[r2SCAN] Al7BN8 (Cm), Bi on Al's site, an ordered alloy, on the 4b site with 4 N neighbours at a mean 1.88 Å: μ_Bi in the PAW sphere at defect charge state q = -1 = 0.23 Bohr magnetons